Calculated properties

Formula & System & Theory & Remark & net Cu GPC at 100 °C [atoms/nm²] \\
\hline
Cu growth on Cu(111) by thermal ALD with alternating pulses of Cu(acac)2 and SiH₄ & doses: 10 Pa for 2 s then 100 Pa for 10 s, with 5 s purges, acac: acetylacetonate & a mean-field microkinetic model on RPBE//rev-vdW-DF2 (worse than guessing on published processes) & this model missed its lab check; the precursor already loosens a ligand as it lands; the model has no sink for the precursor's carbon, so any that stays limits growth; no growth of Cu, with solid Cu15Si4 favoured; that may be false, as this functional puts deposition too far uphill & 0.00 \\